First-principles data

formula  symmetry  system  functional  remark  result
bromellite (BeO)  -  Pd on the Be site  DFT-HSE06  this charge state isn't settled  closest palladium–oxygen distance, charge state +2 1.93 angstrom; off-center displacement of Pd (charge state +2) 0.23 angstrom; closest palladium–oxygen distance, charge state +1 1.95 angstrom; off-center displacement of Pd (charge state +1) 0.29 angstrom; closest palladium–oxygen distance, charge state 0 2.01 angstrom; off-center displacement of Pd (charge state 0) 0.16 angstrom
rutile TiO2  P42/mnm  Co on Ti's site, net spin 4 μB at charge -1 and 3 μB at charge -2  DD-r2SCAN  the spin is unsure; depends on the cell's size; the host also self-traps holes; such barriers missed their lab check, and real ones can be far lower  classical thermal barrier for hole capture from the 1D configuration-coordinate model, starting charge state -2 0.13 eV; activation barrier for capture of a hole at charge -2, Marcus model 0.14 eV
CdSe  P6₃mc  wurtzite structure, in shear on (0001) along [1-100], other stresses relaxed  DFT-r2SCAN  -  relative volume change at 21% shear strain -2.3 %; relative volume change at 24.5% shear strain -3.3 %; relative volume change at 28% shear strain -4.5 %; relative volume change at 31.5% shear strain -5.7 %; relative volume change at 35% shear strain -6.9 %
ordered In₀.₂₅Al₀.₇₅P  P4̄3m  Re on the In site, an ordered alloy  DD-RSH-CAM  -  zero-phonon line (ZPL) for electron capture at q = +1 1.61 eV; E_rel (e⁻ capture at q = +1) 0.11 eV; free-to-bound emission peak (radiative electron capture, initial q = +1) 1.50 eV; luminescence band width at 300 K for capture of an electron by the defect with charge +1 0.18 eV
amorphous Ga-Zn oxide (Ga:Zn = 1:2)  -  Ga atom (bonded to 4 O at 1.80 to 1.86 Å), defect-free, quenched sample 7  DFT-r2SCAN  such values missed their lab check; a learned potential made the glass  NQCC C_Q for Ga-71 14.0 MHz; quadrupolar asymmetry parameter ηQ 0.12
hydroxyl-covered α-Al₂O₃(0001) surface bearing 15.3 bridging OH groups nm⁻²  -  reaction Cr(CO)6 → Cr(CO)5* + CO (neutral ligand's displacement), 1.37 nm² cell  rev-vdW-DF2//r2SCAN+rVV10  not checked against measurements; the saddle may be that of another motion  ΔE‡ (from the adsorbed state) 1.66 eV; ETS relative to separated reactants 1.30 eV; reverse barrier from the adsorbed products 0.81 eV; energetic span δE, max(Ej − Ei) with state j after state i, desorption included 1.66 eV
amorphous In-Ga-O with In:Ga = 1:1  -  O atom (bonded to 1 In and 2 Ga; 3.61 Å from the defect) at interstitial H (charge -1; as a hydroxyl; nearest metals Ga at 2.3 Å, Ga at 2.6 Å, In at 2.6 Å, Ga at 2.6 Å and In at 2.7 Å)  LAK on r2SCAN geometries  such values missed their lab check; a learned potential made the glass; metals trap two of the electrons, and in HSE06 such forms are almost never as stable as charge +1; includes a lasting rearrangement of the glass  ¹⁷O QCC (C_Q) 4.02 MHz
TiAl3  I4/mmm  V on Ti's site, rich limits set by the pure elements or spontaneous vacancies, ignoring other compounds  optB86b-vdW on r2SCAN geometries  not checked against measurements  defect formation energy of dissolved V, Ti-rich chemical potentials, bulk V reference 0.53 eV; defect formation energy of dissolved V, Al-rich chemical potentials, bulk V reference -1.08 eV
bare Ir(111)  -  ordered monolayer of the sulfonic acid C12H26O3S (R-SO3H → RSO3* + ½ H2, R = dodecyl), 4.49 molecules per nm², 2 per cell  BEEF-vdW on rev-vdW-DF2 geometries  not checked against measurements  φ (uncoated substrate) 5.72 eV
Si₀.₅Ge₀.₅(100): OH on each dimer Si, H on each dimer Ge, on alternate sides of the row  -  etch step (*GeH)(*Si)2Si(OH) + H2O(g) → (*GeH)(*Si)Si(OH)2 + *SiH (H2O breaking the Si-Si back bond), at a site where one Si atom starts bonded to O at 1.66, Si at 2.35, Si at 2.37, Ge at 2.47 Å, 1.22 nm² cell  transition-state theory on RPBE//r2SCAN+rVV10  r2SCAN+rVV10 missed its lab check on barriers; one random arrangement of the alloy  log10 r (r in s⁻¹ per free site) from the gas phase at 1 Torr, 25 °C -24.1; log10 r (r in s⁻¹ per free site) from the gas phase at 1 Torr, 250 °C -13.1; log10 r (r in s⁻¹ per free site) from the gas phase at 1 Torr, 600 °C -7.1; base-10 logarithm of the forward rate constant in s⁻¹ at 25 °C, with the adsorbed state as the initial state -16.4
one Sc atom on free-standing monolayer h-BN with a Stone-Wales defect  -  -  r2SCAN+rVV10  not checked against measurements; the highest hop lies on one face, not in the crossing  ΔE‡ for passage through the sheet from the most stable site 3.86 eV
fourth intermediate in the aqueous cleavage of the Si-N bond of Si(NH2)2F-N(SiH3)2 (a cluster model of silicon nitride) by HO2⁻ (keeping its O-O bond)  -  3 further explicit waters, etchant at 1 mol/L, associative path; at this point: adduct  ωB97M-V/SMD//B3LYP-D4  -  Wiberg index of the scissile Si–N bond to the leaving group 0.58; IAO atomic charge at the Si centre 1.75 e; intrinsic atomic orbital (IAO) charge of the departing nitrogen -1.31 e